Computed values

formula & system & theory & remark & result \\
\hline
amorphous SiO2 film surface with an areal OH density of 4.1/nm² & reaction O-H* + MoF6 → O-MoF5* + HF at a full inhibitor layer of acetylacetone (enol) (bound by Hacac → C5H7O2* + H*; 0.7 per nm²), 1.45 nm² periodic slab, gas held at 10 Pa & transition-state theory on rev-vdW-DF2//r2SCAN+rVV10 & not checked against measurements; one patch of a glass that a learned potential made; the slab has a lower form; with estimated vibrations & Arrhenius activation energy E_a with the adsorbed state as initial state, T = 400 °C 0.78 eV; common logarithm of the forward reaction rate coefficient (per second, from the adsorbed state) at 400 °C 6.6; log10(k_rev/s⁻¹) at 400 °C 7.8; Arrhenius activation energy for desorption of the gaseous product at 400 °C 0.28 eV; log10 of the desorption rate constant of the gaseous product in s⁻¹ at 400 °C 13.0; log10 of the reaction probability per surface collision at 400 °C -5.4 \\
clean (0001) surface of ruthenium & reaction Ru(EtCp)2 → C14H17Ru* + H* (by C-H scission; Ru(EtCp)2 = bis(ethylcyclopentadienyl)ruthenium) at a full inhibitor layer of 1,3-dimethylimidazol-2-ylidene (bound by IMe → C5H7N2* + ½ H2; 3.8 per nm²), less one molecule per cell,, 1.57 nm² periodic slab, gas held at 10 Pa & transition-state theory on r2SCAN+rVV10 & not checked against measurements; with estimated vibrations & Arrhenius activation energy E_a with the adsorbed state as initial state, T = 250 °C 0.69 eV; log10(A / s⁻¹) for the reaction from the adsorbed state at 250 °C 12.8; common logarithm of the forward reaction rate coefficient (per second, from the adsorbed state) at 250 °C 6.2; log10(k_rev/s⁻¹) at 250 °C 7.2; log10 of the reaction probability per surface collision at 250 °C -3.3 \\
bare W(110) & reaction HfI4 → HfI3* + I* at a full inhibitor layer of acetic acid (bound by AcOH → C2H3O2* + ½ H2; 7.4 per nm²), 1.48 nm² cell, gas at 10 Pa & transition-state theory on rev-vdW-DF2//r2SCAN+rVV10 & not checked against measurements; from a constrained structure, not a true saddle; with estimated vibrations & Arrhenius activation energy E_a with the adsorbed state as initial state, T = 250 °C 4.34 eV; common logarithm of the forward reaction rate coefficient (per second, from the adsorbed state) at 250 °C -29.7; log10 of the reaction probability per surface collision at 250 °C -44.3 \\
amorphous Al2O3 film surface with an areal OH density of 7.2/nm² & reaction Ru(tmm)(CO)3 → Ru(tmm)(CO)2* + CO (Ru(tmm)(CO)3 = tricarbonyl(trimethylenemethane)ruthenium) at a full inhibitor layer of (dimethylamino)trimethylsilane (bound by SiMe3(NMe2) + H* → SiC3H9* + C2H7N; 2.7 per nm²), 1.11 nm² periodic slab, gas held at 10 Pa & transition-state theory on r2SCAN+rVV10 & not checked against measurements; a higher saddle may lie on the way; from a constrained structure, not a true saddle; one patch of a glass that a learned potential made; the slab has a lower form; with estimated vibrations & Arrhenius activation energy E_a with the adsorbed state as initial state, T = 250 °C 3.22 eV; log10(A / s⁻¹) for the reaction from the adsorbed state at 250 °C 13.4; common logarithm of the forward reaction rate coefficient (per second, from the adsorbed state) at 250 °C -17.7; log10 of the reaction probability per surface collision at 250 °C -29.9 \\
a-Si3N4 with 4.3 NH2/nm² and 4.3 NH/nm² & reaction N-H* + MoO2Cl2 → N-MoO2Cl* + HCl at a full inhibitor layer of acetic acid (bound by AcOH + NH2* → C2H3O2* + NH3; 4.3 per nm²), 1.16 nm² periodic slab, gas held at 10 Pa & transition-state theory on r2SCAN+rVV10 & not checked against measurements; its edge-sharing tetrahedra may be unusually reactive; one patch of a glass that a learned potential made; the slab has a lower form; with estimated vibrations & Arrhenius activation energy E_a with the adsorbed state as initial state, T = 400 °C 1.48 eV; log10(A / s⁻¹) for the reaction from the adsorbed state at 400 °C 13.2; common logarithm of the forward reaction rate coefficient (per second, from the adsorbed state) at 400 °C 2.2; log10(k_rev/s⁻¹) at 400 °C 7.5; Arrhenius activation energy for desorption of the gaseous product at 400 °C 0.35 eV; base-10 logarithm of the Arrhenius A factor for release of the gaseous product from the surface, in s⁻¹, at 400 °C 15.0 \\
clean (111) surface of copper & reaction HfCp(NMe2)3 → C11H22HfN3* + H* (by C-H scission; HfCp(NMe2)3 = (cyclopentadienyl)tris(dimethylamido)hafnium) at a full inhibitor layer of pyrrole (bound by pyrrole → C4H4N* + ½ H2; 4.0 per nm²), 1.48 nm² periodic slab, gas held at 10 Pa & transition-state theory on r2SCAN+rVV10 & not checked against measurements; an unconfirmed saddle; the inhibitors move aside, over an unknown barrier; with estimated vibrations & Arrhenius activation energy E_a with the adsorbed state as initial state, T = 250 °C 0.86 eV; log10(A / s⁻¹) for the reaction from the adsorbed state at 250 °C 12.7; common logarithm of the forward reaction rate coefficient (per second, from the adsorbed state) at 250 °C 4.4; log10 of the reaction probability per surface collision at 250 °C -6.9 \\
amorphous HfO2 film surface with an areal OH density of 6.7/nm² & reaction Hf(NEtMe)4 → HfC12H32N4(H)* (in which the surface's O-H bond parts, with what it took from the surface in brackets; Hf(NEtMe)4 = tetrakis(ethylmethylamido)hafnium) at a full inhibitor layer of aniline (bound by aniline + OH* → C6H6N* + H2O; 4.2 per nm²), less one molecule per cell,, 1.19 nm² periodic slab, gas held at 10 Pa & transition-state theory on r2SCAN+rVV10 & not checked against measurements; crowded by its periodic images; one patch of a glass that a learned potential made; with estimated vibrations & Arrhenius activation energy E_a with the adsorbed state as initial state, T = 250 °C 0.10 eV; log10(A / s⁻¹) for the reaction from the adsorbed state at 250 °C 11.1; common logarithm of the forward reaction rate coefficient (per second, from the adsorbed state) at 250 °C 10.1; log10 of the forward rate per site in s⁻¹ at 250 °C, ignoring the reverse reaction 2.0 \\